Calculated properties

1. Ba2Cu4GeSb3 (C222), Pb substituting for Sb (4-fold site), 1 in 9: DFT-HSE06 electronic density of states near the Fermi level (within about 0.4 eV) 0.294 states/eV per atom
2. Ag2 Au1 (I4/mmm), point defect Ag_Au^0, 27-atom cell: mBEEF electronic density of states near the Fermi level (within about 0.4 eV) 0.269 states/eV per atom
3. TiRh4Zn2Ge (P4/mmm), neutral Ti-on-Rh antisite, 32-atom cell: DFT-HSE06 electronic density of states near the Fermi level (within about 0.4 eV) 0.298 states/eV per atom
4. Co2 Ga3 Sc1 (Cmcm): DFT-PBEsol electronic density of states near the Fermi level (within about 0.4 eV) 0.570 states/eV per atom, G_VRH 55.35 GPa, E_VRH 145.6 GPa, VRH Poisson's ratio 0.315, polycrystalline longitudinal elastic wave velocity v_l 5.338 km s⁻¹, transverse acoustic velocity v_T in polycrystalline form 2.775 km s⁻¹
5. Ag1 La1 Mg1 Y1 (P4mm), point defect Pb_Mg, 1 in 8: BEEF-vdW electronic density of states near the Fermi level (within about 0.4 eV) 1.056 states/eV per atom
6. Bi1 Co1 La3 (R-3m), point defect Al_Co, 1 in 7: DFT-r2SCAN electronic density of states near the Fermi level (within about 0.4 eV) 0.836 states/eV per atom
7. niobium gallium carbide MAX phase (P63/mmc), point defect As_Ga, 1 in 8: AM05 electronic density of states near the Fermi level (within about 0.4 eV) 0.434 states/eV per atom
8. Cr1 Pt6 Y1 (P4/mmm), point defect Pd_Pt (next to 8 Pt and 4 Y), 1 in 24: DFT-PBEsol electronic density of states near the Fermi level (within about 0.4 eV) 0.942 states/eV per atom, degree of spin polarisation around E_F 44.72 %, net magnetic moment of the simulation cell (spin only) 8.811 Bohr magnetons, largest local magnetic moment (spin contribution) 2.549 Bohr magnetons